In experiments on SiRu (phase not stated), the formation enthalpy is -84.5 kJ/mol (298 K). Calculations on CsCl-type SiRu with MACE-MPA-0 (machine-learned potential) yield a ΔE_f of -0.64 eV/atom.
Calculations on rhombohedral ordered Sn₀.₂₅Si₁.₂₅Ge₀.₅C (R3) with PBEsol yield a ΔE_f of 0.28 eV/atom.
Calculations on trigonal ordered Hg₀.₅Mg₀.₅Se (P3m1) (ordered, space group P3m1, 25% unlike pairs) with r²SCAN yield a ΔE_f of -0.84 eV/atom.
With PBE, we obtain for trigonal Al1 N2 W1 (P3m1) a ΔE_f of -0.36 eV/atom.
With r²SCAN, we obtain for monoclinic Ag2 Pb1 S4 Sn1 (C2/m) a ΔE_f of -0.36 eV/atom.
Calculations on cubic Ag1 In1 Pd1 Ti1 (F-43m) with PET-MAD-S 1.6 (machine-learned potential) yield a ΔE_f of -0.18 eV/atom.
With LDA, we obtain for NbMoSe2Te2 (Pm) a ΔE_f of -0.55 eV/atom.
In the lab, V2N (P-31m) shows a formation enthalpy of -264.5 kJ/mol, or -0.9138 eV/atom (298 K). Calculations on tetragonal V₂N (divanadium nitride) (I4₁/amd) with r²SCAN (remark: doubtful: it includes the strain energy of another functional's geometry) yield a ΔE_f of -0.96 eV/atom.
With MACE-MPA-0 (machine-learned potential), we obtain for trigonal Ag4 Li2 O3 (P-3m1) (remark: doubtful: it includes the strain energy of another functional's geometry) a ΔE_f of -0.54 eV/atom.
Calculations on MnWC2 (Amm2) with PW91 (remark: doubtful: it includes the strain energy of another functional's geometry) yield a ΔE_f of 0.63 eV/atom.
With PBEsol, we obtain for monoclinic ordered CoGe₀.₅Si₀.₅ (P2₁) (remark: doubtful: it includes the strain energy of another functional's geometry) a ΔE_f of -0.48 eV/atom.
With PBEsol, we obtain for tetragonal Al2 Ru1 Ti1 W1 (I4mm) a ΔE_f of -0.32 eV/atom.
Calculations on TiMo2SnTe8 (C2/m) with r²SCAN yield a ΔE_f of -0.27 eV/atom.
With PBEsol, we obtain for rhombohedral ordered In₀.₅Al₁.₅O₃ (R3) a ΔE_f of -2.73 eV/atom.
Calculations on rhombohedral Co4 Fe2 Sb1 Si1 (R-3m) with PBE yield a ΔE_f of -0.15 eV/atom.
With PBEsol, we obtain for tetragonal ordered Mg₀.₅Hg₀.₅Te (P4/mmm) a ΔE_f of -0.42 eV/atom.
Calculations on Hf3NbS8 (P2/m) with r2SCAN+D3(BJ) yield a ΔE_f of -1.70 eV/atom.
With PBEsol, we obtain for monoclinic Al1 B4 N3 Sb2 (Cm) a ΔE_f of -0.31 eV/atom.
Calculations on trigonal Al1 As2 Ga2 N1 (P3m1) with PBEsol yield a ΔE_f of -0.26 eV/atom.
Calculations on trigonal Cd1 Mg1 O3 Zn1 (P-3m1) (ordered, space group P-3m1, 0% unlike pairs) with PBEsol yield a ΔE_f of -1.72 eV/atom.
With r²SCAN, we obtain for monoclinic Co1 Ni1 Pt2 Si4 (Pm) (remark: doubtful: it includes the strain energy of another functional's geometry) a ΔE_f of -0.57 eV/atom.
Calculations on hexagonal Ag1 Al1 Cu2 (P-6m2) with RPBE (remark: doubtful: it includes the strain energy of another functional's geometry) yield a ΔE_f of 0.01 eV/atom.
Calculations on rhombohedral ordered Li₀.₅Na₀.₅TaO₃ (R3) with SevenNet-0+D3(BJ) (machine-learned potential) yield a ΔE_f of -2.75 eV/atom.
With PBE+U, we obtain for monoclinic Br1 Gd5 O10 Sb2 (C2/m) a ΔE_f of -3.19 eV/atom.
Calculations on monoclinic Mo5 Si6 Sr5 (Cm) with PBE (remark: doubtful: it includes the strain energy of another functional's geometry) yield a ΔE_f of 0.12 eV/atom.
With PBE, we obtain for orthorhombic ordered PbS₀.₇₅Se₀.₂₅ (Imm2) (remark: doubtful: it includes the strain energy of another functional's geometry) a ΔE_f of -0.51 eV/atom.
Calculations on tetragonal La1 Nb2 O8 Y1 (I-4) with AM05 yield a ΔE_f of -3.28 eV/atom.
Calculations on tetragonal In1 N4 Sc2 Y1 (P4mm) with PBE yield a ΔE_f of -1.26 eV/atom.
Experiment gives ZrSi2 (Cmcm) a formation enthalpy of -159 kJ/mol (C49, 298 K). With PBE, we obtain for ZrSi2 (Cmcm) a ΔE_f of -0.67 eV/atom.
With PBE, we obtain for orthorhombic Co3 Ga9 Lu2 (Cmcm) a ΔE_f of -0.46 eV/atom.
With MACE-MPA-0 (machine-learned potential), we obtain for tetragonal Hf3 O8 Sn1 (I-42m) a ΔE_f of -3.18 eV/atom.
Calculations on hexagonal C1 In1 Mg1 Ta1 (P-6m2) with r²SCAN yield a ΔE_f of -0.19 eV/atom.